optB88-vdW//rev-vdW-DF2 predicts that the elementary step cyclo[CCHCHCHCH]* + O* -> cyclo[CCCHCHCH]* + OH* on the Mo(111) surface (remark: not checked against measurements) has a reaction energy E$_{rxn}$, non-interacting separate adsorbates of -0.01 eV. r2SCAN+rVV10//rev-vdW-DF2 predicts that the conversion of adsorbed CH$_3$ and adsorbed oxygen into adsorbed CH$_2$ and adsorbed OH on Cu(111) (remark: not checked against measurements) has a reaction energy E$_{rxn}$, non-interacting separate adsorbates of 0.21 eV. RPBE//rev-vdW-DF2 gives the reaction Ru(Cp)* + O* → Ru* + cyclo[CH(O)CHCHCHCH]* on Ru(10-11) (remark: this method puts whole depositions too far uphill) a reaction energy E$_{rxn}$, non-interacting separate adsorbates of 1.71 eV. r2SCAN+rVV10//rev-vdW-DF2 gives the reaction Ti(NH3)I3* → TiI3* + NH3* on N/Ti-terminated TiN(100) (remark: this method puts whole depositions too far uphill) a reaction energy E$_{rxn}$, non-interacting separate adsorbates of 0.30 eV. rev-vdW-DF2 gives the reaction Rh(C2H4)* → Rh* + C2H4* on Rh(211) (remark: this method puts whole depositions too far uphill) a reaction energy E$_{rxn}$, non-interacting separate adsorbates of -0.04 eV. optB88-vdW//r2SCAN+rVV10 gives the reaction Si2H6 → SiH2(SiH3)* + H* (opening one of the surface's Si-Ge bonds) on Si$_{0.5}$Ge$_{0.5}$(100)-2×1 surface with one hydrogen atom bonded to each end of every dimer (lateral cell area: 1.22 nm²) (remark: not checked against measurements; one random arrangement of the alloy) an energy of the adsorbed products relative to the separated reactants of -0.49 eV. RPBE//rev-vdW-DF2 predicts that BBB* ⟶ B2* + B* at the Si-terminated (011) facet of IrSi (lattice constants b < a < c) (remark: not checked against measurements) has a reaction energy E$_{rxn}$, non-interacting separate adsorbates of 0.21 eV. r2SCAN+rVV10//rev-vdW-DF2 gives the dissociation of adsorbed CHCO into adsorbed CHC and O on Ir(211) (remark: not checked against measurements) a reaction energy E$_{rxn}$, non-interacting separate adsorbates of -0.60 eV. r2SCAN+rVV10 gives the ligand transfer F* + HCl → Cl* + HF, which hands Cl to a top Mg atom (originally bonded to 5 F) on MgF$_2$(110) slab (lateral cell area of 1.58 nm²) (remark: not checked against measurements; the ligand ends on another atom) a net reaction energy including product desorption, relative to the separated reactants of 0.35 eV. rev-vdW-DF2 gives the reaction NiO(Cp)* → Ni(Cp)* + O* on Ni(111) (remark: this method puts whole depositions too far uphill) a reaction energy E$_{rxn}$, non-interacting separate adsorbates of -0.06 eV. rev-vdW-DF2//r2SCAN+rVV10 gives the reaction O-H* + Hf(NMe2)4 → O-Hf(NMe2)3* + HNMe2 (Hf(NMe2)4 = tetrakis(dimethylamido)hafnium) at a full inhibitor layer of (dimethylamino)trimethylsilane (bound by SiMe3(NMe2) + H* → SiC3H9* + C2H7N; 2.7 per nm²), less one molecule per cell, on amorphous MoO$_3$ slab with a surface OH density of 4.1 per nm², modeling the native oxide on molybdenum (lateral cell area: 1.46 nm²) (remark: not checked against measurements; one patch of a glass that a learned potential made) an energy of the adsorbed products relative to the separated reactants of -1.52 eV and an energy of the separated products relative to the separated reactants of -1.28 eV. r2SCAN+rVV10 gives the reaction HfCl4 → HfCl3* + Cl* on clean CoSi$_2$(111) whose top three atomic planes are Si, Co and Si, in that order (lateral cell area: 1.10 nm²) (remark: not checked against measurements) an energy of the adsorbed products relative to the separated reactants of -1.26 eV. rev-vdW-DF2//r2SCAN+rVV10 gives the reaction O-H* + O-Sn(NMe2)3* → (O)2Sn(NMe2)2* + HNMe2 (later ligand exchange; following O-H* + Sn(NMe2)4 → O-Sn(NMe2)3* + HNMe2; the grafted Sn is bonded to one O of the surface) on amorphous SiO2 with 4.1 OH per nm² (1.45 nm² cell) (remark: not checked against measurements; one patch of a glass that a learned potential made) a ΔE$_{rxn}$ (separated products) of 0.42 eV, a ΔE(ads. products), pre-desorption reaction energy of -0.37 eV and an energy required to desorb the gaseous product of 0.78 eV. rev-vdW-DF2 predicts that the decomposition of chemisorbed or physisorbed SiCl$_2$I$_2$ to surface-bound SiCl$_2$I and I on Co/Si-terminated CoSi(100) (remark: not checked against measurements; an adsorbed state has a lower form, perhaps behind a barrier) has a reaction energy E$_{rxn}$, non-interacting separate adsorbates of -1.52 eV. r2SCAN+rVV10//rev-vdW-DF2 gives W(CH$_2$)* → W* + CH$_2$* on the W(110) surface (remark: this method puts whole depositions too far uphill) a reaction energy E$_{rxn}$, non-interacting separate adsorbates of -0.41 eV. rev-vdW-DF2 predicts that the reaction Al(CH3CH(CH3)O)(CH3)* → Al(CH3)* + CH3CH(CH3)O* on Al-terminated Al3Ti(110) (remark: this method puts whole depositions too far uphill) has a reaction energy E$_{rxn}$, non-interacting separate adsorbates of 0.38 eV.